Calculated properties

Pd_Ni defect 2.1 Å beneath the Al/Ni-terminated (110) surface of NiAl | rev-vdW-DF2 | h_Pd above the clean-surface top atomic plane -2.11 Å | displacement Δr of Pd from its nominal lattice site 0.03 Å | nearest-neighbor Pd–Al distance 2.54 Å | nearest-neighbor Pd–Ni distance 2.82 Å | QTAIM charge of Pd -1.93 e | maximum displacement of the host atoms 0.12 Å